Simulation summary

Compound & System & Method & Remark & XPS chemical shift of Hf 4f7/2 from the substrate component [eV] \\
\hline
hydroxylated monoclinic HfO2(001), with 7.6 bridging OH per nm² & surface Hf atom (bonded to 7 O; 1.4 Å below the adsorbate-free surface's top heavy atom) beside reacted XeF2 (split into Xe (with no bond to the surface) and 2 × F (on Hf)), coverage 0.95 per nm² & PBEsol ΔSCF on r2SCAN+rVV10 geometries & its lab check passed, but had no case like this; other products may be lower; less sure for a transition metal in a compound & -0.23 \\